{"compound": "amorphous In-Ga-Zn-O (In:Ga:Zn = 2:1:1)", "system": "In atom (bonded to 5 O; 2.87 Å from the defect) at interstitial H (charge +1; as a hydroxyl; nearest metals Zn at 2.5 Å, In at 2.6 Å, In at 2.7 Å, In at 2.9 Å and In at 3.2 Å)", "method": "LAK on r2SCAN geometries", "remark": "such values missed their lab check, which had only other elements; a learned potential made the glass", "¹¹⁵In NQCC (C_Q) [MHz]": -178}
{"compound": "Y2MgGe2", "space_group": "P4/mbm", "system": "r2SCAN structure", "method": "r2SCAN", "average carrier speed at the Fermi level [×10⁵ m/s]": 5.22}
{"compound": "Cl in place of one Si atom 1.4 Å below the Si-terminated NiSi2(111) surface", "system": "Cl relaxes off the site", "method": "BEEF-vdW on rescaled rev-vdW-DF2 geometries", "remark": "the same calculation in rev-vdW-DF2 missed its lab check on pure metals; metastable, as the impurity lies over 1 eV lower away from the site", "formation energy of substitutional Cl on the Si site relative to HCl(g) − 1/2 H2(g) and Si(s) [eV]": 3.10, "impurity segregation energy, E(this site) − E(same site type 4.6 Å deep) [eV]": -0.04}
{"compound": "uncovered (110) face of molybdenum", "system": "surface Mo atom (bonded to H and 10 Mo, and to S of the adsorbate; 0.1 Å above the adsorbate-free surface's top heavy atom) beside reacted BuSH (split into C4H9S (on Mo) and H (on Mo)), adsorbate coverage of 0.89 per nm²", "method": "r2SCAN+rVV10", "remark": "other products may be lower", "r(Mo-H) [Å]": 1.91, "smallest bonded Mo–Mo distance [Å]": 2.71, "length of the longest molybdenum–molybdenum bond [Å]": 3.16, "Mo–S(ads) bond length [Å]": 2.47}
{"compound": "amorphous In-Ga-Zn oxide (In:Ga:Zn = 5:1:6)", "system": "O atom (bonded to 1 In and 3 Zn; 3.49 Å from the defect) (the lower in coupling of 2 such) at an O vacancy holding one H (charge -1; as H on metal; the missing O was bonded to 2 In and 2 Zn; nearest metals Zn at 1.8 Å, In at 2.0 Å, Zn at 2.3 Å, In at 2.7 Å and In at 3.7 Å)", "method": "LAK on r2SCAN geometries", "remark": "such values missed their lab check; a learned potential made the glass; it may ionize in a larger cell; metals trap two of the electrons, and in HSE06 such forms are almost never as stable as charge +1", "nuclear quadrupole coupling constant C_Q of ¹⁷O [MHz]": 1.40}
{"compound": "the reaction Ta(HBr)(NH)* → Ta(NH)* + HBr* on N-terminated ε-TaN(10-11)", "method": "harmonic transition-state theory on rev-vdW-DF2", "remark": "this method missed its lab check on barriers", "log10 k_fwd (s⁻¹) at 200 °C": 10.9, "log10 k_fwd (s⁻¹) at 300 °C": 11.2, "log10 k_fwd (s⁻¹) at 400 °C": 11.4, "log10 of the reverse rate constant in s⁻¹ at 300 °C, per site at unit coverages": 9.4}
{"compound": "2×1 reconstruction of the clean Ge(001) surface", "system": "reaction SiH2Cl2(g) → SiHCl2* + H* (dissociative adsorption) at neighbouring atoms of two dimers in one row (bare Ge and bare Ge), 2.56 nm² surface cell", "method": "rev-vdW-DF2//r2SCAN+rVV10", "remark": "not checked against measurements", "precursor-state adsorption energy before reaction (negative = bound) [eV]": -0.43, "reaction energy from separated reactants to product [eV]": -1.14}
{"compound": "amorphous SiO2 with 4.1 OH per nm²", "system": "reaction O-H* + MoOCl4 → O-MoOCl3* + HCl at a full inhibitor layer of ethanol (bound by EtOH + OH* → C2H5O* + H2O; 3.4 per nm²), less one molecule per cell,, 1.45 nm² cell", "method": "rev-vdW-DF2//r2SCAN+rVV10", "remark": "not checked against measurements; an unconfirmed saddle; one patch of a glass that a learned potential made; the slab has a lower form", "transition-state energy referenced to the reactants at infinite separation [eV]": -0.07, "activation energy E_a referenced to the adsorbed state [eV]": 0.79, "inhibitor-induced shift in transition-state energy (inhibited minus uninhibited surface, each at its best site) [eV]": 0.21}
{"compound": "W2NiB2", "space_group": "Immm", "system": "r2SCAN structure, axes a < b < c", "method": "r2SCAN + Boltzmann transport with a constant mean free path", "remark": "this method missed its lab check; the bands' parts of the mean Hall coefficient nearly cancel, so unequal scattering could change even its sign", "Hall carrier density at 295 K from the absolute value of the average Hall coefficient [×10²² cm⁻³]": 3.11, "Hall mobility at 295 K divided by the mean free path in nm [cm²/(V s)]": 1.14}
{"compound": "a shorted capacitor of wurtzite AlN (0001) between Rh(110) electrodes", "system": "8 cation planes thick, fcc Rh strained to fit the film, abrupt single-domain model", "method": "LDA on r2SCAN+rVV10 geometries", "remark": "the same calculation in r2SCAN+rVV10 missed its lab check; includes any change in the interface's bonding", "change in electron barrier height on polarisation reversal (pointing away from the electrode minus towards it) [eV]": 0.95}
{"compound": "gas-phase ligand exchange Ir(acac)(CO)2 + AlH3 → IrH(CO)2 + AlH2(acac)", "system": "acac: acetylacetonate", "method": "ωB97X-D3(BJ)", "entropy of the singlet transition state for step 1 of 2 relative to the separated reactants at 298 K and 1 bar [J/(mol K)]": -162.3, "zero-point correction to the barrier measured from the separated reactants for step 1 of 2 on the singlet pathway [kJ mol⁻¹]": 8.8}
{"compound": "polar orthorhombic (Pca21) Hf0.5Zr0.5O2 with Ti on 18.8% of the cation sites", "system": "at zero stress, single quasirandom Hf13Zr13Ti6O64 supercell without domain walls, tensor axes: 1 long axis, 3 along P (P = 0 in fluorite)", "method": "r2SCAN", "remark": "not checked against measurements", "stiffness matrix element C44 [GPa]": 79, "stiffness matrix element C55 [GPa]": 46, "stiffness matrix element C66 [GPa]": 101}
{"compound": "C", "space_group": "Fd-3m, no. 227", "system": "glide on (111) with slip vector 1/2[1-10], shuffle plane, n-type with a carrier density of 2×10²⁰ cm⁻³", "method": "PBEsol on r2SCAN geometries", "remark": "not checked against measurements", "unstable stacking fault energy γ_usf with in-plane relaxation also allowed [mJ/m²]": 8614}
{"compound": "HBr-covered AlN(10-10) (9.7 HBr/nm², initially bare)", "system": "reaction HBr(g) → HBr(surface, split or whole), 0.93 nm² surface cell", "method": "HSE06//r2SCAN+rVV10", "remark": "not checked against measurements; a rebuilt layer, which a real surface needn't reach", "integral reaction energy at this coverage, averaged from zero coverage [eV]": -2.06, "mean reaction energy between 6.5 nm⁻² and this coverage [eV]": -0.62}
{"compound": "the reaction CH3N* → CH2N* + H* on Si-terminated CoSi2(111)", "method": "RPBE//rev-vdW-DF2", "forward barrier E_a,fwd, referenced to the adsorbed reactant [eV]": 0.79}
{"compound": "F occupying an interstitial site at the (011) twin boundary of C54-structured TiSi2", "system": "solute density 3.53 per nm², axis labels chosen so that a < b < c", "method": "LAK + Landauer transport", "remark": "the same calculation in r2SCAN missed its lab check on pure metals' clean boundaries", "impurity-induced excess boundary resistance (resistance × area) [fΩ m²]": 1.25, "area-normalized resistance [fΩ m²]": 2.06, "mean electron reflectance [%]": 56.0, "Landauer conductance per unit area [×10¹⁵ S/m²]": 0.2712}